{"compound": "MgV2O4", "space_group": "#88", "method": "r2SCAN+U", "E_form [eV atom⁻¹]": -2.70}
{"compound": "Co2MnO5(OH)", "space_group": "#8", "method": "DFT (r2SCAN)", "E_form [eV atom⁻¹]": -1.42}